- GaSb (F-43m) with Sn on 1.56% of the Ga sites (2.7×10²⁰ cm⁻³), periodic array of neutral dopants, at the undoped r2SCAN+rVV10 lattice, no spin-orbit coupling: TASK on r2SCAN geometries (remark: not checked against measurements) rigid-band Fermi level above the CBM of the pristine host at the same electron density 0.431 eV, Fermi-level density of states N(EF) for the same number of electrons in rigid host bands 2e+21 per eV per cm³
- SiGe (F-43m) with O on 3.12% of the Ge sites (7.3×10²⁰ cm⁻³), ordered alloy, periodic array of neutral dopants, at the undoped r2SCAN lattice, site symmetry mm2, no spin-orbit coupling: LAK on r2SCAN geometries (remark: not checked against measurements; one dopant per cell can't show mixed charge states) number of free carriers each dopant contributes to the host bands 0.00